Simulation summary

- KAgScTe$_3$ (P2$_1$/m): r2SCAN+rVV10 plasma frequency 2.28 eV, rms Fermi velocity ⟨v_F²⟩^(1/2) 4.77 ×10⁵ m/s, ρ·λ 46.6 ×10⁻¹⁶ Ω m², smallest principal plasma frequency 0.34 eV, maximum plasma frequency 3.20 eV, ρλ along the most favorable axis 23.8 ×10⁻¹⁶ Ω m²
- BaNi$_4$P$_2$ (R$\bar{3}$m): r2SCAN plasma frequency 4.13 eV, rms Fermi velocity ⟨v_F²⟩^(1/2) 3.31 ×10⁵ m/s, ρ·λ 11.0 ×10⁻¹⁶ Ω m², smallest principal plasma frequency 2.72 eV, maximum plasma frequency 4.68 eV, ρλ along the most favorable axis 9.17 ×10⁻¹⁶ Ω m²
- HfPt$_7$Ge$_2$ (I4/mmm): r2SCAN plasma frequency 4.22 eV, rms Fermi velocity ⟨v_F²⟩^(1/2) 6.65 ×10⁵ m/s, ρ·λ 19.9 ×10⁻¹⁶ Ω m², smallest principal plasma frequency 3.80 eV, maximum plasma frequency 4.42 eV, ρλ along the most favorable axis 18.8 ×10⁻¹⁶ Ω m²
- Sc$_3$Zr$_3$IrTe$_2$ (P$\bar{6}$2m): r2SCAN plasma frequency 2.79 eV, rms Fermi velocity ⟨v_F²⟩^(1/2) 2.55 ×10⁵ m/s, ρ·λ 19.9 ×10⁻¹⁶ Ω m², smallest principal plasma frequency 1.43 eV, maximum plasma frequency 4.39 eV, ρλ along the most favorable axis 8.97 ×10⁻¹⁶ Ω m²